First-principles data

Formula; Case; Theory; Remark; Result
WSi2(112) surface reaction W(CH3)6* → W(CH2)(CH3)5* + H* (tetragonal structure, Si-terminated slab, 14.5 at./nm² of preadsorbed Si); A = 1.24 nm²; RPBE//rev-vdW-DF2; "the search may have missed a lower arrangement of the layer; a lower path, on which other bonds change too, may exist; the barrier may be too low, as DFT didn't follow the whole path"; ETS − E(gas-phase reactant) 2.32 eV
RhH(CO)4(ads) → Rh(CO)4(ads) + H(ads) on Rh(111) at a H precoverage of 9.9 nm⁻²; A = 1.01 nm²; RPBE//rev-vdW-DF2; -; ETS − E(gas-phase reactant) -1.60 eV
reaction Ru(cymene)(tmm)* → Ru(cymene)* + tmm* on Ru(0001) precovered with 5.0 H per nm²; 1.59 nm² cell, cymene: p-cymene, tmm: trimethylenemethane; optB88-vdW//rev-vdW-DF2; "the same calculation in rev-vdW-DF2 missed its lab check on clean surfaces' barriers; the search may have missed a lower arrangement of the layer; any barrier to entering the layer is left out; DFT didn't follow the whole path"; ETS − E(gas-phase reactant) -0.75 eV
HCOOH* → HCO* + OH* step on acac-precovered Mo(321) (1.8 acac nm⁻²); 1.67 nm² cell, acac: acetylacetonate; r2SCAN+rVV10//rev-vdW-DF2; "the same calculation in rev-vdW-DF2 missed its lab check on clean surfaces' barriers; the layer has a lower arrangement that the search missed; any barrier to entering the layer is left out"; ETS − E(gas-phase reactant) -1.76 eV
the reaction Si2H6* → 2 SiH3* on Ni-terminated δ-Ni2Si(100) (axes b < a < c) precovered with 2.9 PF3 per nm²; 1.05 nm² cell; rev-vdW-DF2; "this method missed its lab check on clean surfaces' barriers; the barrier may be too high, as the path starts above the reactants' lowest state; the saddle has no imaginary mode on a rigid slab; the layer rearranges into a higher form than its reference, and a lower one may exist; the barrier may be too low, as DFT didn't follow the whole path; an earlier saddle may be higher"; ETS − E(gas-phase reactant) -1.85 eV
the reaction AlH3(N(CH3)3)* → AlH2(N(CH3)3)* + H* on Ir(111) precovered with 6.8 Cl per nm²; 1.03 nm² cell; RPBE//rev-vdW-DF2; the saddle has no imaginary mode on a rigid slab; ETS − E(gas-phase reactant) -3.18 eV
SiH3N(CH3)2* → N(CH3)2* + SiH3* on Co-precovered, Si-terminated CoSi2(111) (5.4 Co/nm²); A = 1.12 nm²; optB88-vdW//rev-vdW-DF2; the same calculation in rev-vdW-DF2 missed its lab check on clean surfaces' barriers; ETS − E(gas-phase reactant) -1.46 eV
the reaction Al(N(CH3)2)3* → Al(N(CH3)2)2* + N(CH3)2* on Al-terminated RuAl(100) precovered with 5.0 Cl per nm²; 1.61 nm² cell; optB88-vdW//rev-vdW-DF2; "the same calculation in rev-vdW-DF2 missed its lab check on clean surfaces' barriers; the layer rearranges into a higher form than its reference, and a lower one may exist; any barrier to entering the layer is left out"; ETS − E(gas-phase reactant) -2.13 eV
reaction AlH3(N(CH3)3)* → AlH3* + N(CH3)3* on Al/Rh-terminated RhAl(110) precovered with 15.8 Al per nm²; A = 1.01 nm²; optB88-vdW//rev-vdW-DF2; "the same calculation in rev-vdW-DF2 missed its lab check on clean surfaces' barriers; the barrier may be too high, as the path starts above the reactants' lowest state; the surface itself rearranges"; "ETS − E(gas-phase reactant) -0.62 eV; transition-state destabilisation relative to the clean surface, both energies referenced to the gas (positive = less stable) 1.52 eV"
decomposition of surface-bound SiH2Cl2 to surface-bound SiHCl2 and H on Si-terminated PtSi(011) (b < a < c) bearing an Pt precoverage of 17.7 per nm²; A = 1.58 nm²; rev-vdW-DF2; this method missed its lab check on clean surfaces' barriers; ETS − E(gas-phase reactant) -0.62 eV
the reaction Si3H8* → SiH3SiH2* + SiH3* on Si-terminated tetragonal MoSi2(112) precovered with 6.5 Br per nm²; 1.24 nm² cell; rev-vdW-DF2; "this method missed its lab check on clean surfaces' barriers; the layer has a lower arrangement that the search missed; the barrier may be too high, as the path starts above the reactants' lowest state; the surface itself rearranges; the layer rearranges into a higher form than its reference, and a lower one may exist"; "ETS − E(gas-phase reactant) 1.35 eV; transition-state destabilisation relative to the clean surface, both energies referenced to the gas (positive = less stable) 1.36 eV"
reaction SiH3N(CH3)2* → N(CH3)2* + SiH3* on the Co/Si termination of CoSi(100) precovered by PF3 at 4.3 per nm²; A = 1.17 nm²; rev-vdW-DF2; "this method missed its lab check on clean surfaces' barriers; only an estimate, as no saddle converged"; "ETS − E(gas-phase reactant) 0.81 eV; transition-state destabilisation relative to the clean surface, both energies referenced to the gas (positive = less stable) 1.84 eV"